Simulation summary

W<sub>3</sub>Si<sub>4</sub> [I4/mmm], (100) slab, 7.9 Å slab | HSE | calculated band gap 0.00 eV
Ti<sub>2</sub>GaN [R3m], (11-20) slab, 7.4 Å slab | HISS | calculated band gap 0.00 eV
Zr<sub>3</sub>Co<sub>2</sub>PdAl<sub>3</sub> [P-62m] | vdW-DF-cx | calculated band gap 0.00 eV
SrIrSi [P2<sub>1</sub>3], (001) slab, 6.4 Å slab | GGA-PBEsol | calculated band gap 0.00 eV
Zr<sub>3</sub>CAs [Cmcm], (110) slab, 13.3 Å slab | HISS | calculated band gap 0.00 eV
NbIr [Pmma], (100) surface, 13.7 Å film | r²SCAN+SOC | calculated band gap 0.00 eV; vs observed: bulk NbIr (phase not stated): band gap = 0 eV (a metal, no gap)
Rb2ZrBrCl5 [I4mm] | HSE | calculated band gap 4.56 eV
Ti<sub>2</sub>CoNiSi<sub>2</sub> [Pmc2<sub>1</sub>], (010) slab, 6.9 Å slab | HISS | calculated band gap 0.00 eV
Rb<sub>5</sub>ClI<sub>4</sub> [Immm] | r²SCAN | calculated band gap 4.40 eV
Mg2PdSn2, (101) film, about 9 Å thick (on the ordered crystal's own axes), with In for the outermost Mg | HSE | calculated band gap 0.00 eV
Pb<sub>4</sub>STe<sub>3</sub> [C2/m] | HSE06@PBE | calculated band gap 1.04 eV
Ba2SrAg [R3m], (11-20) surface, 6.8 Å film | HSE | calculated band gap 0.00 eV